Computed values

TaNb2Bi (P42/mmc) by r2SCAN+rVV10 → density 12.57 g/cm³, E_coh 6.05 eV/atom, D(E_F) 0.31 per eV per atom